Calculated properties

compound; system; method; remark; result
freestanding ZrO2 membrane with (001) faces and 6 cation layers, derived from the polar oIII polymorph (Pca2_1); c as polar axis, positive polar surface decorated with F⁻ and negative one with H⁺, areal density 1 per 27 Å² each; r²SCAN+rVV10; not checked against measurements; "interlayer spacing between cation layers 1 and 2 (numbered from the positively polarized surface) 2.406 angstrom; interlayer spacing between cation layers 2 and 3 (numbered from the positively polarized surface) 2.521 angstrom; interlayer spacing between cation layers 3 and 4 (numbered from the positively polarized surface) 2.526 angstrom; interlayer spacing between cation layers 4 and 5 (numbered from the positively polarized surface) 2.553 angstrom; interlayer spacing between cation layers 5 and 6 (numbered from the positively polarized surface) 2.509 angstrom"
amorphous InGaZnO4 with a low mass density of 5.24 g cm⁻³; O atom (of those within 4 Å) whose 1s level changes most at an O vacancy (charge +2); r²SCAN with half a core hole; "such values missed their lab check; a learned potential made the glass; most sites include a lasting rearrangement of the glass"; "O K-edge XAS center-of-mass shift vs. the same atom with no defect (avg. of 16 sites) -0.23 eV; O K-edge XAS center-of-mass shift relative to the same atom with no defect (bottom of the range over 16 sites) -0.64 eV; change in centroid energy of an atom's O K-edge absorption on introducing the defect, highest of 16 sites 0.09 eV; SD (1σ) of the shift in O K-edge XANES centroid energy over 16 sites 0.21 eV"